Simulation summary

## Rh3Ir4 (space group I4/mmm, #139)
DFT-r2SCAN results
elastic stiffness constant C11: 645 GPa
elastic stiffness constant C12: 142 GPa
elastic stiffness constant C13: 225 GPa
elastic stiffness constant C33: 541 GPa
elastic stiffness constant C44: 237 GPa
elastic stiffness constant C66: 165 GPa

## C10H18N8S2 (space group C2/c, #15)
r²SCAN + spin-orbit coupling results
spin splitting ΔE_VB: 0.00 meV
spin-splitting coefficient α_VB: 0.00 eV Å
conduction-band spin splitting: 0.00 meV
k-linear conduction-band spin-splitting coefficient: 0.00 eV Å